Relaxed structures from a DFT study of V on Si's site at the intrinsic stacking fault on (111) in Si (Fd-3m)

They can include metastable forms and reference structures, such as a clean host or a free molecule. Learned potentials proposed many of the starting structures, and made any amorphous part.

A guest at one site (Si191V, charge +1, net moment 1 μB), relaxed in r2SCAN:
192
Lattice="11.5496 -6.6682 0 0 13.3363 0 0 0 25.1894" pbc="T T T"
V 11.545 -6.666 2.332
Si 5.772 -3.332 2.332
Si 9.605 -3.309 2.337
Si 3.876 0.002 2.327
Si 7.703 0.011 2.331
Si 11.546 0.001 2.333
Si 1.929 3.334 2.329
Si 5.773 3.338 2.333
Si 9.628 3.332 2.329
Si 3.842 6.661 2.331
Si 7.669 6.674 2.337
Si 1.938 9.978 2.326
Si 7.693 -4.44 3.122
Si 1.994 -1.151 3.124
Si 5.791 -1.109 3.116
Si 9.616 -1.093 3.122
Si 3.851 2.221 3.119
Si 7.697 2.228 3.118
Si 1.919 5.558 3.118
Si 5.756 5.556 3.121
Si 0.003 8.892 3.119
Si 3.857 8.876 3.116
Si 11.53 -4.371 3.157
Si 9.55 5.537 3.157
Si 7.693 -4.441 5.478
Si 11.54 -4.427 5.502
Si 1.917 -1.106 5.479
Si 5.769 -1.107 5.473
Si 9.618 -1.105 5.478
Si 3.846 2.226 5.475
Si 7.696 2.229 5.476
Si 11.546 2.225 5.475
Si 1.918 5.558 5.476
Si 5.767 5.561 5.478
Si 9.604 5.556 5.503
Si 3.844 8.894 5.473
Si 9.615 -5.552 6.269
Si 3.844 -2.22 6.264
Si 7.692 -2.219 6.263
Si 11.54 -2.208 6.282
Si 1.918 1.118 6.26
Si 5.77 1.115 6.26
Si 9.619 1.116 6.263
Si 3.842 4.447 6.263
Si 7.681 4.445 6.282
Si 11.54 4.447 6.26
Si 1.919 7.781 6.261
Si 5.767 7.784 6.263
Si 9.622 -5.551 8.621
Si 3.851 -2.219 8.618
Si 7.699 -2.217 8.617
Si 11.548 -2.21 8.63
Si 1.925 1.116 8.614
Si 5.774 1.116 8.615
Si 9.624 1.118 8.617
Si 3.848 4.45 8.617
Si 7.692 4.447 8.63
Si 1.924 7.785 8.616
Si 5.773 7.784 8.617
Si -0.001 11.118 8.615
Si 11.545 -6.666 9.409
Si 5.771 -3.333 9.412
Si 9.619 -3.33 9.414
Si 3.845 0.002 9.41
Si 7.695 0.003 9.411
Si 11.545 0.009 9.418
Si 1.919 3.336 9.412
Si 5.764 3.333 9.418
Si 9.619 3.337 9.412
Si 3.844 6.67 9.411
Si 7.693 6.671 9.414
Si 1.921 10.005 9.41
Si 9.619 -3.333 11.782
Si 3.845 0 11.779
Si 7.695 0.001 11.781
Si 11.545 0.003 11.785
Si 1.92 3.334 11.781
Si 5.768 3.333 11.785
Si 9.621 3.335 11.781
Si 3.845 6.668 11.78
Si 7.695 6.669 11.782
Si 11.545 6.668 11.779
Si 1.921 10.003 11.78
Si 5.771 10.002 11.781
Si 9.627 -5.553 12.581
Si 3.852 -2.219 12.58
Si 7.701 -2.218 12.582
Si 1.927 1.114 12.58
Si 5.776 1.113 12.582
Si 9.625 1.116 12.583
Si 0.002 4.449 12.58
Si 3.85 4.449 12.583
Si 7.701 4.449 12.58
Si 1.928 7.784 12.582
Si 5.776 7.783 12.582
Si 0.002 11.118 12.58
Si 3.852 -2.221 14.949
Si 1.927 1.112 14.95
Si 0.002 4.446 14.949
Si 7.703 4.448 14.949
Si 0.002 11.115 14.95
Si 9.627 -5.556 14.95
Si 7.702 -2.221 14.951
Si 5.777 1.112 14.951
Si 9.626 1.113 14.951
Si 3.851 4.447 14.951
Si 1.927 7.781 14.951
Si 5.776 7.781 14.951
Si 9.622 -3.336 15.745
Si 3.848 -0.002 15.743
Si 7.698 -0.001 15.746
Si 11.547 -0.003 15.742
Si 1.922 3.332 15.744
Si 5.774 3.334 15.742
Si 9.623 3.334 15.744
Si 3.848 6.667 15.746
Si 7.698 6.667 15.745
Si 11.547 6.667 15.745
Si 1.923 10.001 15.743
Si 5.772 10.001 15.744
Si 5.778 -3.333 18.097
Si 9.629 -3.334 18.098
Si 0.004 0.001 18.099
Si 3.855 0 18.096
Si 7.704 0.001 18.099
Si 1.929 3.334 18.097
Si 5.783 3.337 18.093
Si 9.629 3.336 18.097
Si 0.004 6.665 18.093
Si 3.854 6.668 18.099
Si 7.704 6.669 18.098
Si 1.93 10.002 18.096
Si 7.702 -4.446 18.883
Si 1.928 -1.113 18.882
Si 5.778 -1.112 18.884
Si 9.627 -1.112 18.884
Si 0.002 2.222 18.886
Si 3.857 2.224 18.875
Si 7.703 2.223 18.883
Si 1.927 5.555 18.883
Si 5.778 5.556 18.884
Si 9.627 5.557 18.886
Si 0.003 8.885 18.875
Si 3.852 8.89 18.884
Si 7.702 -4.445 21.239
Si 1.932 -1.114 21.237
Si 5.78 -1.112 21.239
Si 9.629 -1.113 21.24
Si 0.005 2.222 21.243
Si 3.864 2.226 21.227
Si 7.706 2.223 21.239
Si 1.929 5.553 21.239
Si 5.78 5.557 21.24
Si 9.63 5.555 21.243
Si 0.005 8.88 21.227
Si 3.854 8.889 21.239
Si 9.627 -5.556 22.026
Si 3.855 -2.225 22.024
Si 7.704 -2.223 22.025
Si 1.942 1.115 22.006
Si 5.782 1.111 22.022
Si 9.63 1.11 22.023
Si 0.004 4.444 22.026
Si 3.855 4.444 22.023
Si 7.704 4.445 22.026
Si 1.93 7.775 22.021
Si 5.779 7.779 22.025
Si 0.007 11.099 22.006
Si 9.623 -5.555 24.387
Si 3.856 -2.226 24.38
Si 7.704 -2.224 24.382
Si 1.949 1.117 24.357
Si 5.782 1.111 24.378
Si 9.629 1.112 24.38
Si 0.002 4.446 24.383
Si 3.852 4.442 24.381
Si 7.702 4.445 24.383
Si 1.93 7.774 24.378
Si 5.779 7.777 24.382
Si 0.008 11.092 24.357
Si 0.024 -0.013 25.084
Si 5.78 -3.336 25.165
Si 9.629 -3.332 25.17
Si 3.861 -0.002 25.16
Si 7.706 0 25.164
Si 1.926 3.332 25.162
Si 5.777 3.333 25.166
Si 9.629 3.336 25.162
Si 0.004 6.669 25.166
Si 3.854 6.665 25.164
Si 7.701 6.665 25.17
Si 1.933 9.995 25.16

A guest at one site (Si191V, charge +1, net moment 1 μB), relaxed in r2SCAN:
192
Lattice="11.5496 -6.6682 0 0 13.3363 0 0 0 25.1894" pbc="T T T"
Si 5.769 -3.33 2.335
Si 9.616 -3.326 2.341
Si 3.848 0.005 2.331
Si 7.696 0.005 2.336
Si 11.546 0.001 2.335
Si 1.92 3.333 2.339
Si 5.772 3.337 2.334
Si 9.623 3.339 2.338
Si 3.843 6.669 2.336
Si 7.689 6.672 2.341
Si 1.92 10.002 2.331
Si 11.526 -6.655 2.417
Si 7.693 -4.441 3.122
Si 11.541 -4.423 3.144
Si 1.927 -1.112 3.116
Si 5.77 -1.107 3.119
Si 9.619 -1.105 3.123
Si 3.847 2.225 3.119
Si 7.697 2.227 3.12
Si 11.547 2.224 3.119
Si 1.92 5.557 3.12
Si 5.767 5.559 3.123
Si 9.601 5.553 3.144
Si 3.845 8.894 3.119
Si 7.694 -4.442 5.478
Si 11.543 -4.429 5.495
Si 1.924 -1.11 5.476
Si 5.771 -1.109 5.476
Si 9.62 -1.106 5.479
Si 3.846 2.225 5.475
Si 7.695 2.226 5.478
Si 11.546 2.226 5.475
Si 1.92 5.56 5.478
Si 5.768 5.559 5.479
Si 9.607 5.555 5.495
Si 3.846 8.894 5.476
Si 9.617 -5.554 6.265
Si 3.847 -2.222 6.264
Si 7.694 -2.22 6.263
Si 11.543 -2.21 6.275
Si 1.919 1.114 6.26
Si 5.769 1.113 6.262
Si 9.619 1.116 6.263
Si 3.842 4.447 6.263
Si 7.684 4.443 6.275
Si 11.543 4.448 6.26
Si 1.92 7.782 6.262
Si 5.769 7.781 6.263
Si 9.624 -5.552 8.618
Si 3.851 -2.219 8.617
Si 7.7 -2.219 8.616
Si 1.925 1.115 8.614
Si 5.775 1.115 8.616
Si 9.625 1.117 8.617
Si 3.849 4.449 8.617
Si 7.695 4.447 8.625
Si 0 4.455 8.625
Si 1.925 7.784 8.616
Si 5.774 7.783 8.616
Si 0.001 11.118 8.614
Si 11.546 -6.667 9.409
Si 5.772 -3.333 9.411
Si 9.62 -3.332 9.412
Si 3.846 0.001 9.41
Si 7.696 0.002 9.41
Si 11.546 0.006 9.415
Si 1.92 3.335 9.411
Si 5.767 3.333 9.415
Si 9.621 3.336 9.411
Si 3.845 6.669 9.41
Si 7.695 6.67 9.412
Si 1.921 10.004 9.41
Si 9.62 -3.335 11.78
Si 3.846 -0.001 11.779
Si 7.696 0 11.78
Si 11.546 0.001 11.782
Si 1.921 3.332 11.779
Si 5.77 3.333 11.782
Si 9.622 3.334 11.78
Si 3.846 6.667 11.779
Si 7.696 6.668 11.78
Si 11.546 6.668 11.779
Si 1.921 10.002 11.779
Si 5.772 10.001 11.78
Si 9.627 -5.554 12.581
Si 3.853 -2.22 12.578
Si 7.702 -2.22 12.581
Si 1.927 1.113 12.58
Si 5.777 1.113 12.58
Si 9.627 1.115 12.581
Si 0.002 4.448 12.578
Si 3.851 4.448 12.581
Si 7.703 4.449 12.578
Si 1.928 7.783 12.58
Si 5.777 7.782 12.58
Si 0.003 11.117 12.58
Si 3.853 -2.222 14.947
Si 7.702 -2.222 14.95
Si 1.928 1.111 14.949
Si 5.779 1.112 14.949
Si 9.627 1.112 14.95
Si 0.002 4.444 14.946
Si 3.853 4.446 14.949
Si 7.705 4.448 14.946
Si 1.928 7.779 14.949
Si 5.777 7.78 14.95
Si 0.003 11.115 14.949
Si 9.627 -5.556 14.95
Si 9.623 -3.336 15.744
Si 3.85 -0.003 15.741
Si 7.699 -0.002 15.744
Si 11.548 -0.005 15.739
Si 1.923 3.331 15.743
Si 5.776 3.334 15.739
Si 9.623 3.333 15.743
Si 3.849 6.666 15.744
Si 7.698 6.666 15.744
Si 11.548 6.666 15.745
Si 1.925 10 15.741
Si 5.773 10 15.743
Si 5.778 -3.333 18.096
Si 9.629 -3.334 18.098
Si 0.005 0 18.099
Si 3.857 0 18.093
Si 7.705 0 18.098
Si 1.93 3.333 18.096
Si 5.786 3.338 18.09
Si 9.63 3.334 18.096
Si 0.005 6.661 18.09
Si 3.855 6.668 18.098
Si 7.704 6.668 18.098
Si 1.931 10.001 18.093
Si 7.702 -4.446 18.882
Si 1.93 -1.114 18.879
Si 5.779 -1.113 18.883
Si 9.628 -1.113 18.885
Si 0.003 2.222 18.885
Si 3.861 2.224 18.869
Si 7.705 2.222 18.883
Si 1.928 5.554 18.883
Si 5.778 5.556 18.885
Si 9.627 5.556 18.886
Si 0.004 8.882 18.869
Si 3.853 8.889 18.883
Si 7.704 -4.447 21.238
Si 1.934 -1.115 21.232
Si 5.781 -1.114 21.239
Si 9.629 -1.112 21.242
Si 0.008 2.223 21.242
Si 3.868 2.225 21.22
Si 7.706 2.222 21.239
Si 1.93 5.553 21.239
Si 5.778 5.555 21.242
Si 9.63 5.552 21.242
Si 0.008 8.877 21.22
Si 3.857 8.889 21.239
Si 9.633 -5.56 22.02
Si 3.857 -2.225 22.023
Si 7.706 -2.224 22.028
Si 1.945 1.114 21.997
Si 5.783 1.109 22.023
Si 9.632 1.113 22.025
Si 0.004 4.445 22.026
Si 3.853 4.44 22.025
Si 7.703 4.444 22.026
Si 1.932 7.776 22.022
Si 5.78 7.777 22.028
Si 0.009 11.097 21.998
Si 1.997 1.131 24.343
Si 0.02 11.043 24.344
Si 9.554 -5.515 24.376
Si 3.856 -2.226 24.379
Si 7.692 -2.206 24.385
Si 11.546 -2.223 24.382
Si 5.793 1.114 24.38
Si 9.63 1.113 24.383
Si 3.852 4.441 24.383
Si 7.698 4.449 24.382
Si 1.933 7.763 24.379
Si 5.758 7.779 24.385
Si 5.777 -3.334 25.168
Si 9.612 -3.308 25.174
V 0.001 0.001 25.167
Si 3.88 -0.004 25.164
Si 7.707 0.01 25.17
Si 1.921 3.337 25.171
Si 5.776 3.333 25.167
Si 9.621 3.338 25.171
Si 0.003 6.669 25.167
Si 3.846 6.659 25.17
Si 7.673 6.668 25.174
Si 1.945 9.979 25.164
